First-principles data

NbP2 (C2/m) by DFT (r2SCAN) → E_f -0.77 eV/atom
NaMgAs (sodium magnesium arsenide) (P4/nmm), electrons as charge carriers by r²SCAN+SOC → thermopower S with 1e+18 carriers/cm³ at 900 K -440 μV/K, thermopower S with 1e+19 carriers/cm³ at 900 K -254 μV/K, thermopower S with 1e+20 carriers/cm³ at 900 K -145 μV/K
rutile titanium dioxide, inner-shell 2p electrons of Ti atoms, reference: titanium, in space group 194 by DFT (r2SCAN) → binding energy with respect to the top of the valence band 455.82 eV, core-level ΔE_b 2.02 eV, core-level shift excluding final-state screening 0.38 eV, final-state contribution to the core-level shift 1.64 eV
sinhalite (MgAlBO4) by DFT (r2SCAN) → electron polaron coupling constant α 1.88, binding energy of the electron polaron 190 meV, polaron effective mass m*_p (electron) 0.67 m_0, hole polaron coupling constant (Froehlich alpha) 5.78, average energy of the polar longitudinal-optic modes 98 meV
orthorhombic iron disulfide, temp. 300 K by DFT (r2SCAN) → cubic force at classical thermal amplitudes (% of harmonic) 10, four-phonon scattering as a percentage of all scattering of heat-carrying phonons 7, coherence contribution to lattice thermal conductivity in percent 0.00
Li3GaN2 (lithium gallium nitride) (Ia-3) by DFT (r2SCAN) → mean force-constant self-term for Li 90 N/m, mean force-constant self-term for Ga 276 N/m, mean force-constant self-term for N 207 N/m
Cs-Hg-Pb compound Cs2HgPb (Cmcm) by DFT (r2SCAN) → mean phonon frequency ⟨ω⟩ for Cs atoms 42 1/cm, mean phonon frequency ⟨ω⟩ for Hg atoms 53 1/cm, mean phonon frequency ⟨ω⟩ for Pb atoms 59 1/cm
Cs3Sn2Br9 (cesium tin bromide) (P-3m1) by r²SCAN+rVV10 (remark: may be too low, without LO-TO splitting) → maximum phonon frequency 208 1/cm